| Crystal | Case | Theory | Remark | ¹⁷O quadrupole coupling C_Q (eQV_zz/h) [MHz] | Asymmetry η_Q of the quadrupole coupling tensor |
|---|---|---|---|---|---|
| amorphous In-Ga oxide (In:Ga = 1:5) | O atom (bonded to 4 Ga; 2.75 Å from the defect) at an O vacancy (charge +2; the missing O was bonded to 1 In and 2 Ga; nearest metals Ga at 2.2 Å, In at 2.3 Å, Ga at 2.7 Å, Ga at 2.9 Å and Ga at 3.3 Å) | r2SCAN | such values missed their lab check; a learned potential made the glass | -4.01 | 0.32 |